| Crystal | Case | Functional | Remark | ⁶⁷Zn quadrupole coupling constant (C_Q) [MHz] | Quadrupolar asymmetry |
|---|---|---|---|---|---|
| amorphous InGaZnO4 | Zn atom (bonded to 4 O; 3.99 Å from the defect) at interstitial H (charge +1; as a hydroxyl; nearest metals Ga at 2.5 Å, In at 2.6 Å, In at 2.7 Å, In at 2.9 Å and Ga at 2.9 Å) | DFT (r2SCAN) | such values missed their lab check; a learned potential made the glass; includes a lasting rearrangement of the glass | 13.1 | 0.49 |